Computed values

Calculations on orthorhombic Ta8N13 (Pmm2) (spin-unpolarized) with r2SCAN yield a density of 9.92 g/cm³, a cohesive energy of 7.23 eV/atom and a states at Fermi level of 0.11 per eV per atom. With r2SCAN, we obtain for tetragonal Ba2HfSnO6 (P4/mmm) a density of 7.73 g/cm³, an energy above competing phases of 15 meV/atom and a cohesive energy of 6.14 eV/atom. Calculations on CoAs2O4 (P42/mbc) with r2SCAN+U yield a density of 4.56 g/cm³ and an energy above competing phases of -13 meV/atom. Calculations on monoclinic ScTa5O14 (C2) with r2SCAN yield a density of 8.10 g/cm³, an energy above competing phases of 34 meV/atom and a cohesive energy of 7.35 eV/atom. With r2SCAN+rVV10, we obtain for monoclinic SrCaNi (P2_1/m) a density of 3.23 g/cm³, an energy above competing phases of 44 meV/atom, a cohesive energy of 3.04 eV/atom and a states at Fermi level of 0.70 per eV per atom. With r2SCAN, we obtain for orthorhombic Sc2B3C (Fmmm) a density of 3.93 g/cm³, an energy above competing phases of -23 meV/atom, a cohesive energy of 6.53 eV/atom and a states at Fermi level of 0.22 per eV per atom. With r2SCAN, we obtain for tetragonal LuMg2Rh2 (I4/mmm) a density of 8.16 g/cm³, an energy above competing phases of 6 meV/atom, a cohesive energy of 4.39 eV/atom and a states at Fermi level of 0.36 per eV per atom. Calculations on monoclinic Cs4Ta2Ni3Zn2As7 (Pm) with r2SCAN+rVV10 yield a density of 6.13 g/cm³, an energy above competing phases of 32 meV/atom, a cohesive energy of 3.82 eV/atom and a states at Fermi level of 0.23 per eV per atom.